{"compound": "Li3MnAl3O7", "space_group": "P21", "method": "r2SCAN+U", "maximum magnetic moment on an individual atom [Bohr magnetons]": 3.98, "μ_0M_s [T]": 0.00, "E(lowest non-FM order) − E(FM) [meV per magnetic atom]": -37}
{"compound": "Cu4AuPO4", "space_group": "P-1", "method": "r2SCAN+rVV10", "maximum magnetic moment on an individual atom [Bohr magnetons]": 0.70, "μ_0M_s [T]": 0.00, "modulus of the electron spin polarization P(E_F) [%]": 0.00, "E(lowest non-FM order) − E(FM) [meV per magnetic atom]": -12}
{"compound": "TlPr2MnTe5", "space_group": "C2/m", "method": "r2SCAN", "remark": "4f moments left out", "maximum magnetic moment on an individual atom [Bohr magnetons]": 4.13, "μ_0M_s [T]": 0.00, "modulus of the electron spin polarization P(E_F) [%]": 0.00, "E(lowest non-FM order) − E(FM) [meV per magnetic atom]": -142}
{"compound": "MnInO(AsO4)", "space_group": "P-1", "method": "r2SCAN+U+rVV10", "maximum magnetic moment on an individual atom [Bohr magnetons]": 4.18, "μ_0M_s [T]": 0.00, "E(lowest non-FM order) − E(FM) [meV per magnetic atom]": -17}
{"compound": "GdZn3O4", "space_group": "P-3m1", "method": "r2SCAN", "maximum magnetic moment on an individual atom [Bohr magnetons]": 6.84, "μ_0M_s [T]": 0.00, "modulus of the electron spin polarization P(E_F) [%]": 0.00, "E(lowest non-FM order) − E(FM) [meV per magnetic atom]": -6}
{"compound": "ZnMnO2", "space_group": "P3m1", "method": "r2SCAN+U", "maximum magnetic moment on an individual atom [Bohr magnetons]": 3.98, "μ_0M_s [T]": 0.00, "E(lowest non-FM order) − E(FM) [meV per magnetic atom]": -140}
{"compound": "SrV2O4Se2", "space_group": "P21", "method": "r2SCAN", "remark": "the magnetic order is undecided", "maximum magnetic moment on an individual atom [Bohr magnetons]": 1.05, "μ_0M_s [T]": 0.15, "modulus of the electron spin polarization P(E_F) [%]": 99, "E(lowest non-FM order) − E(FM) [meV per magnetic atom]": 0.0}
{"compound": "WOI2", "space_group": "C2/m", "method": "r2SCAN+rVV10", "remark": "the magnetic order is undecided", "maximum magnetic moment on an individual atom [Bohr magnetons]": 0.25, "μ_0M_s [T]": 0.00, "modulus of the electron spin polarization P(E_F) [%]": 0.00, "E(lowest non-FM order) − E(FM) [meV per magnetic atom]": -2}
{"compound": "YMgFe2", "space_group": "P4/nmm", "method": "r2SCAN", "maximum magnetic moment on an individual atom [Bohr magnetons]": 2.80, "μ_0M_s [T]": 0.00, "modulus of the electron spin polarization P(E_F) [%]": 0.00, "E(lowest non-FM order) − E(FM) [meV per magnetic atom]": -15}
{"compound": "TiIr2O7", "space_group": "C2/c", "method": "r2SCAN+rVV10", "maximum magnetic moment on an individual atom [Bohr magnetons]": 0.29, "μ_0M_s [T]": 0.00, "modulus of the electron spin polarization P(E_F) [%]": 0.00, "E(lowest non-FM order) − E(FM) [meV per magnetic atom]": -16}
{"compound": "AgMoPO4F2", "space_group": "P-1", "method": "r2SCAN+rVV10", "remark": "the magnetic order is undecided", "maximum magnetic moment on an individual atom [Bohr magnetons]": 0.63, "μ_0M_s [T]": 0.00, "modulus of the electron spin polarization P(E_F) [%]": 0.00, "E(lowest non-FM order) − E(FM) [meV per magnetic atom]": -1}
{"compound": "MnTiTe2", "space_group": "Pc", "method": "r2SCAN+rVV10", "maximum magnetic moment on an individual atom [Bohr magnetons]": 4.13, "μ_0M_s [T]": 0.00, "E(lowest non-FM order) − E(FM) [meV per magnetic atom]": -20.4}
{"compound": "HfTi10MnB24", "space_group": "Cmmm", "method": "r2SCAN", "remark": "the magnetic order is undecided", "maximum magnetic moment on an individual atom [Bohr magnetons]": 3.27, "μ_0M_s [T]": 0.13, "modulus of the electron spin polarization P(E_F) [%]": 8, "E(lowest non-FM order) − E(FM) [meV per magnetic atom]": 2}
{"compound": "Fe6SeO12", "space_group": "R-3", "method": "r2SCAN", "maximum magnetic moment on an individual atom [Bohr magnetons]": 3.78, "μ_0M_s [T]": 0.00, "E(lowest non-FM order) − E(FM) [meV per magnetic atom]": -187}
{"compound": "YFeScCrN4", "space_group": "C2/m", "method": "r2SCAN", "maximum magnetic moment on an individual atom [Bohr magnetons]": 3.28, "μ_0M_s [T]": 0.00, "E(lowest non-FM order) − E(FM) [meV per magnetic atom]": -128}
{"compound": "YScMnNiIr", "space_group": "Cc", "method": "r2SCAN", "maximum magnetic moment on an individual atom [Bohr magnetons]": 3.70, "μ_0M_s [T]": 0.00, "modulus of the electron spin polarization P(E_F) [%]": 0.00, "E(lowest non-FM order) − E(FM) [meV per magnetic atom]": -21}
{"compound": "CaNiO2", "space_group": "R-3m", "method": "r2SCAN+U", "maximum magnetic moment on an individual atom [Bohr magnetons]": 1.70, "μ_0M_s [T]": 0.00, "E(lowest non-FM order) − E(FM) [meV per magnetic atom]": -1}
{"compound": "YFeInGaN4", "space_group": "R3m", "method": "r2SCAN", "maximum magnetic moment on an individual atom [Bohr magnetons]": 3.43, "μ_0M_s [T]": 0.00, "E(lowest non-FM order) − E(FM) [meV per magnetic atom]": -291}
{"compound": "Fe4Al3", "space_group": "I4/mmm", "method": "r2SCAN", "maximum magnetic moment on an individual atom [Bohr magnetons]": 2.69, "μ_0M_s [T]": 0.00, "modulus of the electron spin polarization P(E_F) [%]": 0.00, "E(lowest non-FM order) − E(FM) [meV per magnetic atom]": -14}
{"compound": "Sr2CuNiCoFeN4", "space_group": "P-1", "method": "r2SCAN", "maximum magnetic moment on an individual atom [Bohr magnetons]": 2.67, "μ_0M_s [T]": 0.00, "modulus of the electron spin polarization P(E_F) [%]": 0.00}
{"compound": "CrNi2Ir", "space_group": "Pmmn", "method": "r2SCAN", "maximum magnetic moment on an individual atom [Bohr magnetons]": 2.43, "μ_0M_s [T]": 0.00, "modulus of the electron spin polarization P(E_F) [%]": 0.00, "E(lowest non-FM order) − E(FM) [meV per magnetic atom]": -7}
{"compound": "SrMn2Ge", "space_group": "P63/mmc", "method": "r2SCAN", "maximum magnetic moment on an individual atom [Bohr magnetons]": 3.69, "μ_0M_s [T]": 0.00, "modulus of the electron spin polarization P(E_F) [%]": 0.00, "E(lowest non-FM order) − E(FM) [meV per magnetic atom]": -172}
{"compound": "Ti7Ga", "space_group": "Fm-3m", "method": "r2SCAN", "maximum magnetic moment on an individual atom [Bohr magnetons]": 0.60, "μ_0M_s [T]": 0.00, "modulus of the electron spin polarization P(E_F) [%]": 0.00, "E(lowest non-FM order) − E(FM) [meV per magnetic atom]": -7}
{"compound": "In2MoO5", "space_group": "C2/c", "method": "r2SCAN", "maximum magnetic moment on an individual atom [Bohr magnetons]": 1.03, "μ_0M_s [T]": 0.00, "E(lowest non-FM order) − E(FM) [meV per magnetic atom]": -19}
{"compound": "Fe8Ti3O16", "space_group": "P-1", "method": "r2SCAN+U", "maximum magnetic moment on an individual atom [Bohr magnetons]": 3.90, "μ_0M_s [T]": 0.61, "E(lowest non-FM order) − E(FM) [meV per magnetic atom]": -36}
{"compound": "perovskite CaTcO3", "method": "SCAN", "maximum magnetic moment on an individual atom [Bohr magnetons]": 1.52, "μ_0M_s [T]": 0.00, "E(lowest non-FM order) − E(FM) [meV per magnetic atom]": -244}
{"compound": "GdGaO2", "space_group": "R-3m", "method": "r2SCAN", "remark": "the magnetic order is undecided", "maximum magnetic moment on an individual atom [Bohr magnetons]": 6.85, "μ_0M_s [T]": 0.00, "modulus of the electron spin polarization P(E_F) [%]": 0.00, "E(lowest non-FM order) − E(FM) [meV per magnetic atom]": -3}
{"compound": "AgCo2O4", "space_group": "P2/m", "method": "r2SCAN+U", "remark": "the magnetic order is undecided", "maximum magnetic moment on an individual atom [Bohr magnetons]": 1.07, "μ_0M_s [T]": 0.00, "E(lowest non-FM order) − E(FM) [meV per magnetic atom]": -1}
{"compound": "MnV3O6", "space_group": "P1", "method": "r2SCAN+U", "maximum magnetic moment on an individual atom [Bohr magnetons]": 4.08, "μ_0M_s [T]": 0.00, "E(lowest non-FM order) − E(FM) [meV per magnetic atom]": -12.2}
{"compound": "K4FeTe3", "space_group": "C2/m", "method": "r2SCAN", "maximum magnetic moment on an individual atom [Bohr magnetons]": 3.38, "μ_0M_s [T]": 0.00, "E(lowest non-FM order) − E(FM) [meV per magnetic atom]": -3}
{"compound": "CoPb", "space_group": "P4/nmm", "method": "r2SCAN", "remark": "the magnetic order is undecided", "maximum magnetic moment on an individual atom [Bohr magnetons]": 1.95, "μ_0M_s [T]": 0.49, "modulus of the electron spin polarization P(E_F) [%]": 33, "E(lowest non-FM order) − E(FM) [meV per magnetic atom]": 0.0}
{"compound": "CuNiO2", "space_group": "Cmme", "method": "r2SCAN+U", "maximum magnetic moment on an individual atom [Bohr magnetons]": 1.68, "μ_0M_s [T]": 0.00, "E(lowest non-FM order) − E(FM) [meV per magnetic atom]": -86}